Calculated properties

With HSE06 on r²SCAN geometries, we obtain for a Zn atom (bonded to 4 O; 3.21 Å from the defect) at interstitial H (charge -1; as H on metal; nearest metals In at 1.9 Å, In at 2.0 Å, Zn at 3.1 Å, Zn at 3.2 Å and In at 3.3 Å) in a-InGaZnO (In:Ga:Zn = 2:1:2) (remark: such values missed their lab check; a learned potential made the glass; the structure isn't a minimum in HSE06; usually not the lowest form at this charge) a ⁶⁷Zn quadrupole coupling constant (C_Q) of 27.1 MHz.
With HSE06 on r²SCAN geometries, we obtain for Si (Fd-3m) doped with 0.781 at.% substitutional Te (3.9×10²⁰ cm⁻³) (periodic array of neutral dopants, at the undoped r2SCAN lattice, no spin-orbit coupling) (remark: this method missed its lab check) a m*$_{opt}$ (undoped host, rigid bands, same electron concentration) of 0.353 m₀ and a rigid-band unscreened plasma energy of the pristine host at equal electron density of 1.74 eV.
Calculations on Ag diffusing by the vacancy mechanism in titanium(III) nitride (TiN) (space group Fm-3m) (on N's site, paired with a vacancy of N) with optB86b-vdW on r²SCAN geometries (remark: not checked against measurements; activation energies built on it missed their lab check) yield a migration barrier in all three dimensions of 3.50 eV and a highest saddle-point energy for solute jumps, relative to the most stable solute–vacancy pair of 2.01 eV.
With B2GP-PLYP-D3(BJ)//ωB97X-D3(BJ), we obtain for the gas-phase dissociative electron attachment e⁻ + GeH3(OMe) → GeH3⁻ + OCH3 (remark: not checked against measurements) a reaction threshold energy from thermochemistry at 0 K of 2.23 eV.
With DD-PBE0 + transition-state theory with r²SCAN prefactors, we obtain for interstitial H in amorphous In-Ga-Zn oxide (In:Ga:Zn = 3:2:1) (174-atom sample no. 6) (remark: a learned potential made the glass; the activation energy is too high, to judge by measurements) an E$_{a}$ of defect diffusion in charge state +1, 100–400 °C of 1.25 eV and a log10 of the diffusion pre-exponential factor D$_{0}$ in cm²/s, charge state +1, 100 to 400 °C of -1.4.
With LDA, we obtain for the polar Pca2₁ phase of HfO$_{2}$ with 3.12 cat.% Ba and compensating vacancies on 1.56% of O sites ((001) film at +3% biaxial strain, one quasi-random Hf31BaO63 cell) (remark: not checked against measurements) an average low-frequency dielectric constant at constant strain of 25.5, a static dielectric constant normal to the film at fixed strain of 25.5, an ε$_{∞}$ (mean) of 5.12, a static relative permittivity ε$_{r}$ along the long axis a at constant strain of 21.8, an ε$_{22}$^S (static) of 29.0 and a κ along the polar axis c (static, fixed strain) of 25.5.
With scalar-relativistic MP2, we obtain for an isolated pair of neutral Ni and Cs atoms (lowest electronic state found, head-on collision, by centre-of-mass energy) (remark: not checked against measurements) a distance of closest approach r$_{0}$ at E = 30 eV of 1.337 Å, a distance of closest approach r$_{0}$ at E = 100 eV of 1.089 Å, a distance of closest approach r$_{0}$ at E = 300 eV of 0.870 Å and a distance of closest approach r$_{0}$ at E = 1000 eV of 0.636 Å.
Calculations on gaseous Zr(tBu)Cl3 (name: (tert-butyl)trichlorozirconium) with PBE0-D3(BJ)//ωB97X-D3(BJ) (remark: not checked against measurements) yield a vertical ionisation energy (VIE) of 8.74 eV, an AIE of 7.97 eV, a vertical electron affinity (VEA) of 0.64 eV, an adiabatic EA of 1.14 eV and an anion vertical electron detachment energy (VEDE) of 1.68 eV.
Calculations on gaseous SF3 (name: sulfur trifluoride) with ωB97X-D3(BJ) yield a shortest center-to-ligand S-F distance of 1.572 Å, a longest center-to-ligand S–F distance of 1.658 Å, a F-S-F bond angle (min.) of 88 deg and a widest angle at sulfur between two S–F bonds of 163 deg.
Calculations on gaseous VEtCl3 (name: trichloro(ethyl)vanadium) with binary-encounter-Bethe (BEB) theory on Hartree-Fock orbitals with an ωB97M-V threshold (remark: not checked against measurements; Hartree-Fock's electronic state may differ from DFT's) yield a maximum total electron ionization cross section σ$_{max}$ of 17.4 Å² and an electron energy at the ionization cross section maximum of 74 eV.
Calculations on the reaction CuI(g) + SiH$_{4}$(g) → Cu(SiH$_{3}$)(g) + HI(g) with CCSD(T)//ωB97X-D3(BJ) (remark: not checked against measurements; the saddle lies below the separated products; its basis overbinds saddles with such heavy atoms, so the barrier is probably too low) yield a ΔH‡(298 K) relative to separated reactants on the singlet surface of 68.3 kJ/mol.
With LAK + Boltzmann transport with a constant relaxation time, we obtain for titanium diphosphide (TiP$_{2}$) (space group Pnma) (r2SCAN structure, axes b < a < c) (remark: the same calculation in r2SCAN missed its lab check on Hall coefficients for a constant mean free path; so anisotropic that a polycrystal's value can lie far from the mean) a low-field ordinary Hall constant at 295 K for a field applied along the a direction (positive if hole-like) of 7.86 ×10⁻¹⁰ m³/C, a low-field ordinary Hall constant at 295 K for a field applied along the b direction (positive if hole-like) of -21.3 ×10⁻¹⁰ m³/C, a low-field ordinary Hall coefficient R$_{H}$ at 295 K for B ∥ c of -8.58 ×10⁻¹⁰ m³/C and a direction-averaged ordinary low-field Hall coefficient R$_{H}$ at 295 K (negative for electrons) of -7.34 ×10⁻¹⁰ m³/C.
With ωB97M-V/C-PCM//B3LYP-D4, we obtain for Si(OSiH$_{3}$)$_{2}$(OH)–OSiH$_{3}$ + H$_{3}$O⁺(aq) (Si–O acid hydrolysis, SiO$_{2}$ cluster model) (3 further explicit waters, etchant at 1 mol/L, associative path) (remark: this method missed its lab check; the change with temperature is unreliable; probably too high, as the hydronium must stay beside the bond) a lg(k/s⁻¹) per bond from Eyring theory at 80 °C and c(etchant) = 1 mol/L of -2.9 and a lg(k/s⁻¹) per bond from Eyring theory at 160 °C and c(etchant) = 1 mol/L of -2.0.
With LAK on r²SCAN geometries, we obtain for an O atom (bonded to 2 In and 1 Ga; 3.57 Å from the defect) at an O vacancy (charge 0; the missing O was bonded to 2 In and 1 Ga; nearest metals Ga at 1.7 Å, In at 1.9 Å, In at 2.7 Å, In at 3.5 Å and In at 3.6 Å) in amorphous form of InGaZnO$_{4}$ (remark: such values missed their lab check; a learned potential made the glass) a C_Q(¹⁷O) of 4.94 MHz.
With r²SCAN-D4/SMD//B3LYP-D4 with 12 explicit outer waters, we obtain for the reaction [SiO(OH)$_{3}$]⁻ + C$_{6}$H$_{8}$O$_{7}$ ⇌ [Si(C$_{6}$H$_{6}$O$_{7}$)(OH)$_{3}$]⁻ + H$_{2}$O in aqueous solution (ligand, in any protonation state: citrate) (remark: not checked against measurements, and ωB97M-V/SMD's mean absolute error on binding constants is 1.8 log units) a log K$_{eq}$ at 25 °C of 1.5.
With transition-state theory on r²SCAN+rVV10, we obtain for the reaction O-[C3H9Si]* + Mo(NtBu)2(NMe2)2 → O-Mo(NtBu)2(NMe2)* + [C3H9Si]NMe2 (Mo(NtBu)2(NMe2)2 = bis(tert-butylimido)bis(dimethylamido)molybdenum) at a full inhibitor layer of (dimethylamino)trimethylsilane (bound by SiMe3(NMe2) + H* → SiC3H9* + C2H7N; 2.7 per nm²), less one molecule per cell, on amorphous Al2O3 with 7.2 OH per nm² (1.11 nm² cell, gas at 10 Pa) (remark: not checked against measurements; crowded by its periodic images; one patch of a glass that a learned potential made; the slab has a lower form; with estimated vibrations) a log10 of the first-order pre-exponential factor for reaction of the adsorbed species in s⁻¹ at 250 °C of 10.2 and a log10[k(250 °C)/s⁻¹] for the adsorbed precursor state reacting of -5.8.